Simulation summary

PBEsol on HSE06 geometries gives Si on C's site next to vanadium (V, which isn't a vacancy) on Si's site in 4H-SiC [P63mc] (4H polytype, charge +2, spin 1/2, on the hexagonal site of C and the hexagonal site of Si, about Cs symmetry, nucleus: Si with 3 C at 1.77 to 1.92 Å and 1 V at 2.17 Å, 2.17 Å from the atom with the most spin, mean of 3 alike) (remark: the isotropic part lacks core polarization) an isotropic hyperfine interaction with the ²⁹Si nucleus of 23.2 MHz and an axial component b of the ²⁹Si hyperfine tensor (A∥ = a + 2b) of 2.50 MHz.